DFT results

r2SCAN gives LaCuSn3 (#65) a nearest-neighbour Cu–Sn distance of 2.50 Å and a nearest-neighbour La–Sn distance of 3.45 Å.
r2SCAN+rVV10 predicts that Mg2In3Bi4 (C2/m) has a nearest-neighbour Mg–Bi distance of 2.91 Å, a nearest-neighbour In–Bi distance of 3.23 Å and a nearest-neighbour spacing d(In–In) of 3.36 Å.
r2SCAN predicts that PN2H (P2/c) has a nearest-neighbour N–H distance of 1.02 Å and a nearest-neighbour P–N distance of 1.57 Å.
r2SCAN+rVV10 predicts that CsNaPb2Cl6 (R3) has a nearest-neighbour Pb–Cl distance of 2.83 Å, a nearest-neighbour Na–Cl distance of 2.85 Å and a nearest-neighbour Cs–Cl distance of 3.36 Å.
r2SCAN+rVV10 gives CsPd2S3 (#166) a nearest-neighbour Pd–S distance of 2.34 Å and a nearest-neighbour Cs–Pd distance of 3.55 Å.
r2SCAN predicts that Ag5AuIn2 (#55) has a nearest-neighbour Au–In distance of 2.89 Å and a nearest-neighbour spacing d(Ag–Ag) of 2.92 Å.
r2SCAN+rVV10 gives TlAg2CaCl8 (#10) a nearest-neighbour Ag–Cl distance of 2.54 Å, a nearest-neighbour Tl–Cl distance of 2.58 Å and a nearest-neighbour Ca–Cl distance of 2.72 Å.
r2SCAN+rVV10 predicts that BaMgSb2 (#139) has a nearest-neighbour Mg–Sb distance of 2.87 Å, a nearest-neighbour spacing d(Sb–Sb) of 3.21 Å and a nearest-neighbour Ba–Sb distance of 3.57 Å.